Computed values

[hybrid DFT (HSE06)] rhombohedral Fe3Ni6O16Si3 (space group #160): band gap by HSE06 = 1.27 eV
[DFT-PBE] epsilon-zirconium dihydride (space group #139): density = 5.61 g/cm³, energy above competing phases = -80 meV/atom, cohesive energy = 4.15 eV/atom, states at Fermi level = 0.20 per eV per atom [observed: density 5.6 g/cm³ (298 K), cohesive energy 4.19 eV per atom]